WMoBeB (space group Amm2) was studied in r2SCAN meta-GGA, where its mean Bader basin volume (W) equals 14.8 Å³, its mean Bader basin volume (Mo) equals 14.9 Å³, its mean Bader basin volume (Be) equals 2.4 Å³ and its mean Bader basin volume (B) equals 11.1 Å³.

hexagonal Cs6K3AlBi4 (space group P63/mmc) was studied in r2SCAN+rVV10, where its mean Bader basin volume (Cs) equals 42.9 Å³, its mean Bader basin volume (K) equals 24.9 Å³, its mean Bader basin volume (Al) equals 19.4 Å³ and its mean Bader basin volume (Bi) equals 67.3 Å³.

orthorhombic neptunium(III) sulfide (space group Pnma) was studied in r2SCAN meta-GGA, where its mean Bader basin volume (Np) equals 20.4 Å³ and its mean Bader basin volume (S) equals 24.8 Å³.

Within r2SCAN meta-GGA, tetragonal Sr4MgZn (space group P4/mmm) is found to have a mean Bader basin volume (Sr) of 32.1 Å³, a mean Bader basin volume (Mg) of 61.5 Å³ and a mean Bader basin volume (Zn) of 51.9 Å³.

Within r2SCAN+rVV10, Ba4SnAt4 (space group C2/m) is found to have a mean Bader basin volume (Ba) of 32.0 Å³, a mean Bader basin volume (Sn) of 63.6 Å³ and a mean Bader basin volume (At) of 63.7 Å³.

Within r2SCAN meta-GGA, tetragonal FeCoNi2 (space group I4/mmm) is found to have a mean Bader basin volume (Fe) of 10.2 Å³, a mean Bader basin volume (Co) of 10.8 Å³ and a mean Bader basin volume (Ni) of 11.2 Å³.

tetragonal BaAgIn2Ga (space group I4mm) was studied in r2SCAN meta-GGA, where its mean Bader basin volume (Ba) equals 27.8 Å³, its mean Bader basin volume (Ag) equals 25.7 Å³, its mean Bader basin volume (In) equals 26.4 Å³ and its mean Bader basin volume (Ga) equals 24.3 Å³.

monoclinic Y2Pd3Au2 (space group C2/m) was studied in r2SCAN meta-GGA, where its mean Bader basin volume (Y) equals 13.8 Å³, its mean Bader basin volume (Pd) equals 19.0 Å³ and its mean Bader basin volume (Au) equals 23.5 Å³.

Within r2SCAN+U, tetragonal Ba2FeReO6 (space group I4/mmm) is found to have a mean Bader basin volume (Ba) of 21.1 Å³, a mean Bader basin volume (Fe) of 9.2 Å³, a mean Bader basin volume (Re) of 9.2 Å³ and a mean Bader basin volume (O) of 12.2 Å³.

Within r2SCAN meta-GGA, LaMg5In7 (space group Imm2) is found to have a mean Bader basin volume (La) of 26.9 Å³, a mean Bader basin volume (Mg) of 7.9 Å³ and a mean Bader basin volume (In) of 35.9 Å³.

Within r2SCAN meta-GGA, Hf2TaInC2 (space group P63/mmc) is found to have a mean Bader basin volume (Hf) of 13.8 Å³, a mean Bader basin volume (Ta) of 11.6 Å³, a mean Bader basin volume (In) of 26.9 Å³ and a mean Bader basin volume (C) of 12.8 Å³.

Within r2SCAN+rVV10, hexagonal zinc telluride (space group P63mc) is found to have a mean Bader basin volume (Zn) of 16.8 Å³ and a mean Bader basin volume (Te) of 39.5 Å³.